- rutile germanium(IV) oxide (P4<sub>2</sub>/mnm), under +1.5% shear between [001] and [110]: SevenNet-l3i5+D3(BJ) (machine-learned potential) min. optical phonon freq. at Γ (imag. as negative) 146.9 cm^-1